Calculations on MnSnN2 in No. 122 (with the lattice vectors of ZnSnN2) with PET-OMat-S (machine-learned potential) (remark: without LO-TO splitting) yield a highest-frequency Γ mode without LO–TO splitting of 605 cm^-1.
With vdW-DF-cx, we obtain for Ca3STe2 in No. 164 a mean atomic volume of 28.2 A^3/atom.
Calculations on AgPtNiZn in No. 119 with HSE06 yield a calculated Eg of 0.00 eV.
With r2SCAN, we obtain for GeRu2O6 in P-31m a heat of formation of -1.25 eV per atom.
With OFR2, we obtain for MgNi2AsP in No. 42 a DOS near EF (about ±0.4 eV) of 0.453 states/eV per atom.
With PET-MAD-S 1.6 (machine-learned potential), we obtain for SrAlLaIn in No. 99 a mean atomic volume of 30.7 A^3/atom.
Calculations on PbSnSSe in No. 10 (biaxially strained by +0.8% in the (010) plane) with r2SCAN yield a mean atomic volume of 27.3 A^3/atom.
Calculations on Sc2MnNbO7 in Cm with HSE06 yield a net magnetization of 0.36 μB per atom.
Calculations on CoPtW2P4 in No. 164 with SevenNet-0 (machine-learned potential) (remark: doubtful: it relaxed to a cell whose proportions differ from the given one's by over 8%) yield a C44 of 51.42 GPa, a VRH Poisson's ratio of 0.427, a longitudinal sound velocity vl (polycrystalline) of 4.508 km/s, an isotropic aggregate VS of 1.607 km/s and a Debye temperature from elastic constants of 222.2 K.
Calculations on Ge3S5Se in No. 8 (+3% biaxial (001) strain at constant perpendicular cell length) with rVV10 yield an energy difference ΔE with respect to the unstrained lattice of 10.95 meV/atom and a mean in-plane stress (negative in compression) of 2.547 GPa.
Calculations on SbPO4 in No. 63 with DD-RSH-CAM yield a calculated minimum direct band gap of 6.513 eV.
Calculations on CsAcF4 in P4/mmm (+1% uniaxial strain along [001]) with PBEsol yield a mean atomic volume of 20.6 A^3/atom.
With r2SCAN, we obtain for Dy4Ni4BiSb3 in No. 215 a net magnetization of 1.64 μB per atom.
Calculations on Ti5Te in No. 65 with PBEsol yield a cell parameter a of 4.030 Å, a lattice parameter b of 13.01 Å, a lattice parameter c of 3.913 Å, a density of 5.942 g/cm^3, an average nearest-neighbor distance ⟨dNN⟩ of 2.809 Å and a minimum first-shell distance around Ti of 2.809 Å.
With rVV10, we obtain for ordered GaSe0.75S0.25 in No. 186 (biaxially strained by +2.4% in the (0001) plane) a mean atomic volume of 25.6 A^3/atom.
With r2SCAN, we obtain for YNi3Zn2 in P6/mmm (on the lattice of YNi3Cu2) an average nearest-neighbor distance ⟨dNN⟩ of 2.489 Å and an average Zn-site bond length (6 nearest neighbors) of 2.420 Å.